{"formula": "the gas-phase dissociative ionization e⁻ + BH2(SMe) → BH(SMe) + H⁺ + 2 e⁻", "xc": "r²SCAN-D4//ωB97X-D3(BJ)", "remark": "not checked against measurements", "thermochemical threshold energy at 0 K [eV]": 17.78}
{"formula": "pristine TiN(100)", "case": "reaction [C2H3O2]* + Ru(C6H6)(chd) → [C2H3O2]Ru(C6H6)* + chd (Ru(C6H6)(chd) = (benzene)(1,3-cyclohexadiene)ruthenium) at a full inhibitor layer of acetic acid (bound by AcOH → C2H3O2* + ½ H2; 5.6 per nm²), lateral cell area 1.78 nm², under 10 Pa of gas", "xc": "transition-state theory on r²SCAN+rVV10", "remark": "not checked against measurements; a higher saddle may lie on the way; from a constrained structure, not a true saddle; the constraint may raise the top; with estimated vibrations", "Arrhenius activation energy of the reaction from the adsorbed state (250 °C) [eV]": 4.41, "log10 of the prefactor of the reaction from the adsorbed state in s⁻¹ (250 °C)": 13.0, "log10 of the rate constant of the reaction from the adsorbed state in s⁻¹ (250 °C)": -29.5, "log10 of the reaction probability per collision (250 °C)": -42.7}
{"formula": "N on Si's site near the interface of pseudomorphic Si0.75Ge0.25 on Si(001)", "case": "z = 3.7 Å into Si, with z = 0 at interface 1", "xc": "HISS", "remark": "one site in one model; the same calculation in HSE06 missed its lab check", "transition level above valence band of Si0.75Ge0.25 (+1/0) [eV]": 0.19, "transition level above valence band of Si0.75Ge0.25 (0/-1) [eV]": 0.91}
{"formula": "bare (0001) face of ruthenium", "case": "reaction HfI4 → HfI4* (between the inhibitors) at a full inhibitor layer of 3-hexyne (bound by hexyne → C6H9* + ½ H2; 3.2 per nm²), less one molecule per cell,, cell footprint 1.57 nm²", "xc": "optB88-vdW//r²SCAN+rVV10", "remark": "not checked against measurements; the inhibitors move aside, over an unknown barrier", "reaction energy (from the separated reactants to the adsorbed products) [eV]": -2.57}
{"formula": "a Si dangling bond (backed by two Si and one O) near the interface of HfO2/SiO2 on Si(001)", "case": "0.6 Å into the Si from interface 1, the upper (001) face of Si against SiO2", "xc": "HSE06", "remark": "one site in one model", "net spin moment (charge state 0) [μB]": 1, "length of the Si atom's shortest bond, to O (charge state 0) [Å]": 1.659, "intrinsic atomic orbital (IAO) charge of the Si atom (charge state 0) [e]": 0.52, "largest Hirshfeld spin of one atom, on Si (charge state 0) [μB]": 0.55}
{"formula": "bare (110) face of tungsten", "case": "reaction C4H9* + H2O → C4H10 + OH* at a full inhibitor layer of butanethiol (bound by BuSH → C4H9* + S* + ½ H2; 2.7 per nm²), cell footprint 1.48 nm²", "xc": "rev-vdW-DF2//r²SCAN+rVV10", "remark": "r2SCAN+rVV10 missed its lab check on layers' densities and losses; includes a rearrangement of the surface", "activation barrier (from the adsorbed state) [eV]": 0.84}
{"formula": "anatase TiO2:Ga,Sb (4 Ga and 4 Sb at Ti sites, 8-formula-unit cell)", "case": "minimum-energy configuration among those examined, no residual stress, sp. gr. P2/c, anatase parent-cell axes (a ≤ b), monodomain at constant strain and 0 K", "xc": "r²SCAN+rVV10 with PBEsol's Born charges and ε∞", "remark": "this method missed its lab check", "permittivity between fields of ±1 MV/cm (along b)": 11.2, "polarization induced by 1 MV/cm (along b) [μC/cm²]": 0.90, "energy density stored at 1 MV/cm (along b) [J/cm³]": 0.45}
{"formula": "the gas-phase protolysis Ru(EtCp)(dmpd) + CH3OH → Ru(CH3O)(dmpd) + EtCpH", "case": "EtCpH: 1-ethylcyclopentadiene, dmpd: 2,4-dimethylpentadienyl", "xc": "ωB97X-D3(BJ)", "activation entropy at 298 K and 1 bar (from separated reactants, singlet path) [J/(mol K)]": -167.2, "zero-point contribution to the activation enthalpy (from separated reactants, singlet path) [kJ/mol]": -10.6}
{"formula": "amorphous HfO2 with 6.7×10¹⁴ OH/cm²", "case": "reaction O-H* + Hf(OtBu)4 → O-Hf(OtBu)3* + tBuOH (Hf(OtBu)4 = tetrakis(tert-butoxo)hafnium) at a full inhibitor layer of butanethiol (bound by BuSH + OH* → C4H9S* + H2O; 3.3 per nm²), lateral cell area 1.19 nm², under 10 Pa of gas", "xc": "transition-state theory on ωB97M-V//r²SCAN+rVV10", "remark": "not checked against measurements; a surface atom is drawn up, over an unknown barrier; an unconfirmed saddle; crowded by its periodic images; one patch of a glass that a learned potential made; with estimated vibrations", "log10 of the net rate per site in s⁻¹, ignoring competing reactions (150 °C)": -10.4, "log10 of the net rate per site in s⁻¹, ignoring competing reactions (250 °C)": -9.8, "log10 of the net rate per site in s⁻¹, ignoring competing reactions (350 °C)": -9.4}
{"formula": "Mo(HBr)(NH2)Br/β-Mo2N(001) (mixed Mo/N termination)", "xc": "rev-vdW-DF2", "remark": "this method missed its lab check; some starts fell apart, so it may be short-lived", "formation energy (against Mo(s), HBr(g), NH3(g) and H2(g)) [eV]": -2.70}
{"formula": "layered hexagonal (held flat) ZnO with Mg on 16.7% of the cation sites", "case": "stress-free, one quasi-random Zn40Mg8O48 cell", "xc": "r2SCAN", "remark": "not checked against measurements", "lattice constant a [Å]": 3.433, "lattice constant c [Å]": 4.410}
{"formula": "TiO2 (anatase, 8 f.u.) with Y on 1 of the Ti sites and F on 1 of the O sites", "case": "most stable arrangement identified, P1 cell fully relaxed at 0 GPa, ideal anatase axis convention with a ≤ b", "xc": "PBEsol", "remark": "not checked against measurements; functionals give different space groups; includes local shifts around the defects", "mean polar displacement of Ti along a [Å]": 0.011, "mean polar displacement of Ti along b [Å]": 0.003, "mean polar displacement of Ti along c [Å]": 0.053}
{"formula": "Sn-doped polar orthorhombic (Pca2_1) HfO2 with Sn on 6.25% of the cation sites and uncompensated vacancies on 3.12% of the O sites", "case": "zero stress, one Hf30Sn2O62 SQS supercell, coherent switching, oxygen moving across the cation planes, Pbcm pathway", "xc": "PBEsol", "remark": "the same calculation in r2SCAN+rVV10 missed its lab check; real films switch at far lower fields", "intrinsic coercive field from the path's steepest slope (forward) [MV/cm]": 16.9, "intrinsic coercive field from the path's steepest slope (backward) [MV/cm]": 17.0}
{"formula": "outward diffusion of S at the Rh(111) surface", "case": "1.8 S atoms/nm², from its most stable site 2.15 to 4.3 Å deep to that up to 2.15 Å deep", "xc": "rev-vdW-DF2", "remark": "not checked against measurements; the saddle leads to a state with a displaced host atom", "overall barrier (without zero-point energy) [eV]": 0.83}
{"formula": "alpha-quartz silicon(IV) oxide", "case": "Si vacancy, net charge -4 e", "xc": "r2SCAN", "remark": "such values missed their lab check; an unsure alignment", "initial-state O 1s binding-energy shift from the perfect crystal (one atom 1.3 Å from the defect's centre) [eV]": -2.97, "initial-state O 1s binding-energy shift from the perfect crystal (one atom 1.9 Å from the defect's centre) [eV]": -2.95, "initial-state O 1s binding-energy shift from the perfect crystal (one atom 2.4 Å from the defect's centre) [eV]": -4.13, "initial-state O 1s binding-energy shift from the perfect crystal (one atom 2.7 Å from the defect's centre) [eV]": -6.18, "initial-state O 1s binding-energy shift from the perfect crystal (one atom 3.0 Å from the defect's centre) [eV]": -2.66, "initial-state O 1s binding-energy shift from the perfect crystal (one atom 3.2 Å from the defect's centre) [eV]": -2.53}
{"formula": "perovskite phase of SrSnO3", "case": "epitaxial (001) film, -1% in-plane biaxial strain, P21/m symmetry, axes apc ≤ bpc", "xc": "PBEsol on r²SCAN+rVV10 geometries", "remark": "not checked against measurements", "mean Born effective charge of O along a [e]": -2.26, "mean Born effective charge of O along b [e]": -2.25, "mean Born effective charge of O along c [e]": -2.29}
{"formula": "amorphous WO3 with 4.1 OH per nm² (a model of tungsten's native oxide)", "case": "reaction C4H9S* + H2O → BuSH + OH* at a full inhibitor layer of butanethiol (bound by BuSH + OH* → C4H9S* + H2O; 4.1 per nm²), 1.46 nm² cell", "xc": "rev-vdW-DF2//r²SCAN+rVV10", "remark": "r2SCAN+rVV10 missed its lab check on layers' densities and losses; an approximate top, which may be no true saddle; one patch of a glass that a learned potential made", "activation barrier (from the adsorbed state) [eV]": 1.44, "transition-state energy (relative to the separated reactants) [eV]": 0.96}
{"formula": "amorphous ternary oxide containing gallium and zinc in a mole ratio of 1 to 5", "case": "Zn atom (neighbours O at 1.91, 1.95 and 1.95 Å; nearest metal Zn at 2.77 Å; 3.96 Å from the defect) at an O vacancy holding one H (charge 0; as H on metal; the missing O was bonded to 4 Zn; nearest metals Zn at 1.8 Å, Zn at 1.8 Å, Zn at 2.2 Å, Zn at 2.7 Å and Zn at 3.3 Å)", "xc": "r2SCAN", "remark": "a learned potential made the glass; it may ionize in a larger cell; this form is never the stable one in HSE06", "net s spin on the atom (in its PAW sphere) [electrons]": 0.040, "net p spin on the atom (in its PAW sphere) [electrons]": 0.048, "net d spin on the atom (in its PAW sphere) [electrons]": 0.012}
{"formula": "gas-phase dissociative electron attachment e⁻ + 4-MeC6H4NH2 → C7H8N (SMILES Cc1ccc([NH])cc1) + H⁻", "case": "parent molecule: 4-methylaniline", "xc": "PBE0-D3(BJ)//ωB97X-D3(BJ)", "remark": "not checked against measurements", "thermochemical threshold energy at 0 K [eV]": 3.13}
{"formula": "AlH2I adsorbate on the Al/Ni-terminated NiAl(110) facet", "xc": "rev-vdW-DF2", "zero-point energy change on adsorption [eV]": 0.06, "net Bader charge on the adsorbate [e]": -0.06, "work function change on adsorption (one adsorbate per 0.94 nm²) [eV]": 0.28, "highest harmonic wavenumber of the adsorbate [cm-1]": 1587}
{"formula": "monoclinic indium gallium zinc oxide (InGaZnO4)", "sg": "P2/m", "case": "Ga vacancy neighboring Si at the Ga position, Ga and Zn ordered in rows, charge -2, atom: Si with 4 O at 1.60 to 1.68 Å, part of the defect", "xc": "HSE06 ΔSCF on r²SCAN geometries", "remark": "such values missed their lab check; the frozen core may make Si's shifts 10 to 20% too large", "core-level Si 2p binding-energy shift (relative to Si on Ga's site at charge +1) [eV]": -1.25}
{"formula": "β-Si3N4(0001) with 6.0 OH and 6.0 NH per nm²", "case": "reaction O-[C3H9Si]* + MoO2Cl2 → O-MoOCl2(O[C3H9Si])* at a full inhibitor layer of (dimethylamino)trimethylsilane (bound by SiMe3(NMe2) + H* → SiC3H9* + C2H7N; 2.0 per nm²), 1.50 nm² cell, gas at 10 Pa", "xc": "transition-state theory on HSE06-D3(BJ)//r²SCAN+rVV10", "remark": "not checked against measurements; the slab has a lower form; with estimated vibrations", "log10 of the net rate per site in s⁻¹, ignoring competing reactions (250 °C)": -22.0, "log10 of the net rate per site in s⁻¹, ignoring competing reactions (400 °C)": -17.2, "log10 of the net rate per site in s⁻¹, ignoring competing reactions (550 °C)": -14.1}
{"formula": "SF6 adsorbed on bare cubic TaN(100), distorted", "case": "coverage 0.65 per nm², reacted: split into SF2 (on Ta) and 4 × F (on Ta), 4 S-F bonds opened", "xc": "rev-vdW-DF2", "remark": "the same calculation in r2SCAN+rVV10 missed its lab check; the thin slab distorts; the surface is metastable, as it has a lower form", "reactive adsorption energy from the gas (negative if exothermic) [eV]": -10.94}
{"formula": "SiF adlayer on the Si-terminated C54 TiSi2(111) surface", "case": "1.36 nm² of surface per periodic cell", "xc": "RPBE//rev-vdW-DF2", "remark": "not checked against measurements", "mean formation energy per adsorbate (0.7 per nm², against HF(g), SiH4(g) and H2(g)) [eV]": -0.70, "mean formation energy per adsorbate (8.8 per nm², against HF(g), SiH4(g) and H2(g)) [eV]": -1.00}
{"formula": "cubic zirconium(IV) carbide (ZrC)", "sg": "Fm-3m", "case": "vacancy-assisted Cu migration, C-site substitutional–vacancy pair, vacancy also on the C site", "xc": "HSE06 on r²SCAN geometries", "remark": "not checked against measurements; a hybrid on so coarse a k-mesh is unreliable in a metal; activation energies built on it missed their lab check", "migration barrier (in all three dimensions) [eV]": 3.01}
{"formula": "dissociative ionization of gaseous InH by electron impact to form In⁺ + H + 2 e⁻", "xc": "PBE0-D3(BJ)//ωB97X-D3(BJ)", "remark": "not checked against measurements", "thermochemical threshold energy at 0 K [eV]": 8.19}
{"formula": "cubic aluminium (Al)", "sg": "Fm-3m", "case": "substitutional Re", "xc": "PBEsol + defect scattering theory", "residual resistivity in the dilute limit [μΩ cm per at.%]": 7.12}
{"formula": "amorphous In-Ga-Zn oxide (In:Ga:Zn = 2:1:2)", "case": "O atom (bonded to 1 In and 3 Zn at 1.98 to 2.13 Å), defect-free, quenched sample 2", "xc": "r2SCAN", "remark": "such values missed their lab check; a learned potential made the glass; the sign means little, as η is near 1", "quadrupole coupling C_Q of ¹⁷O [MHz]": -2.94, "field-gradient asymmetry η": 0.97}
{"formula": "Al(C2H5)Br2 adsorbed on Al-terminated γ-TiAl(110)", "xc": "detailed balance with unit sticking on r²SCAN+rVV10//rev-vdW-DF2", "remark": "the same calculation in rev-vdW-DF2 missed its lab check on binding energies; the slab's lower magnetic state isn't used", "log10 of the desorption rate constant in s⁻¹ (200 °C)": -2.8, "log10 of the desorption rate constant in s⁻¹ (300 °C)": 0.7, "log10 of the desorption rate constant in s⁻¹ (400 °C)": 3.2}
{"formula": "gaseous MgH(NHMe)⁻", "case": "doublet, anion of: hydrido(methylamido)magnesium", "xc": "ωB97X-D3(BJ)", "zero-point energy [eV]": 1.541, "lowest harmonic wavenumber [cm-1]": 134, "highest harmonic wavenumber [cm-1]": 3573}
{"formula": "gas-phase protolysis Si(CH3)3(N(CH3)2) + HCOOH → Si(CH3)2(N(CH3)2)(OCHO) + CH4", "xc": "transition-state theory with Eckart tunneling on ωB97M-V//ωB97X-D3(BJ)", "remark": "this method missed its lab check on rates", "log10 of the reaction probability per collision (100 °C, high-pressure limit)": -27.5, "log10 of the reaction probability per collision (200 °C, high-pressure limit)": -23.1, "log10 of the reaction probability per collision (300 °C, high-pressure limit)": -20.2, "log10 of the reaction probability per collision (400 °C, high-pressure limit)": -18.1}
{"formula": "O interstitial in amorphous In-Ga-Zn-O (In:Ga:Zn = 10:1:1)", "case": "at a site where it rests at charge 0 as a peroxide ion, with O bonded to In at 2.28 Å, In at 2.28 Å, and O bonded to Ga at 1.92 Å, In at 2.23 Å, In at 2.60 Å, Fermi level at the conduction band minimum, against ½O2", "xc": "r2SCAN", "remark": "a learned potential made the glass; not checked against measurements, and a related check on crystals missed; one site in one model", "formation energy (charge 0) [eV]": 0.80}